Compound, Space group, System, observed, Method, Remark, Electron band mass [m_e]
tetragonal CdMgCl4, "I-4, tetragonal", -, -, PBE, -, 0.57
orthorhombic TiGe3O8, "Immm, orthorhombic", in the SiGe3O8 lattice, -, MS2, doubtful, 1.33
monoclinic GaAlN2, "Cm, monoclinic", -3.6% biaxial strain parallel to (100), -, PBE, -, 0.25
monoclinic Ge7SSe3Te3, "Cm, monoclinic", -, -, r2SCAN, -, 0.18
tetragonal Cs3CoBr5, "I4/mcm, tetragonal", -, -, r2SCAN, doubtful, 4.03
Ba2MgB6O12, R-3, at 4.5 GPa, -, PBE, -, 0.53
trigonal Mo2S3Se, "P-3m1, trigonal", -, -, GLLB-SC, -, 0.71
ZrSSe, -, 2D sheet, -, PBE, -, 0.41
cubic CSiO4, "F-43m, cubic", -, -, r2SCAN, -, 0.64
monoclinic GaAl3N4, "C2/m, monoclinic", -, -, GLLB-SC, -, 0.31
monoclinic GeSi3O8, "C2/m, monoclinic", -, -, PBE, -, 0.40
rhombohedral Cu3TeS3Cl, "R3m, rhombohedral", -0.5% biaxial strain parallel to (11-20), -, PBE, -, 0.37
CsPbBrCl2, P4/mmm, -, -, PBEsol, -, 0.20
trigonal GeZn3O4, "P3m1, trigonal", -, -, LDA, -, 0.25
tetragonal TiO2 (titanium dioxide), "P42/nmc, tetragonal", -, "TiO2 (anatase, I41/amd): electron mass = 1 m_e (smallest effective mass, slightly oxygen-deficient)", PBE+U, -, 0.87
pyrite iron disulfide, -, -, -, r2SCAN, -, 0.45